DFT results

We ran r2SCAN linear response on antiperovskite Co$_{3}$ZnN (transition: Curie) and found that its Curie temperature T$_{C}$ in the mean-field approximation (linear-response method) is 610 K, its Weiss constant θ from linear-response J$_{ij}$ is 610 K and its width of the magnon spectrum calculated by linear response is 409 meV.